Simulation summary

compound & space group & functional & atomic volume [Å³ per atom] \\
\hline
AlIn7 intermetallic & #187 & PET-MAD-S 1.6 (machine-learned potential) & 25 \\